First-principles data

[rev-vdW-DF2] α-cristobalite SiO2(101) with 4.9 single silanols per nm², band of the antisymmetric Ga-O stretch of OH bonded to Ga (one mode per cell) at the reacting site before the step Ga-O-H* + HfCl4 → Ga-O-HfCl3* + HCl (earlier: GaMe3 binds at O-H and loses Me as CH4, then H2O replaces the grafted group's Me with OH, releasing CH4 (twice)), 1.6 nm² cell: mean length of the stretching bonds = 1.818 Å